Computed values

Task: estimate the transition-state theory on optB88-vdW//r2SCAN+rVV10 result for the reaction OH* + BuPO3H2 → O2P(OH)Bu* + H2O (BuPO3H2 = butylphosphonic acid) on SiOCH model surface of methylated a-SiO2 (2.8 Si-CH3/nm², 1.4 OH/nm²) (cell footprint 1.45 nm², gas pressure set to 10 Pa) (remark: r2SCAN+rVV10 missed its lab check on sticking probabilities; one patch of a glass that a learned potential made; the slab may have a lower form).
Answer: Arrhenius activation energy Ea with the adsorbed state as initial state, T = 250 °C 0.86 eV, log10(k/s⁻¹) from the adsorbed state at 250 °C 3.5, log10(k_rev/s⁻¹) at 250 °C 7.4 and log10 γ (γ = reaction probability per collision) at 250 °C -3.2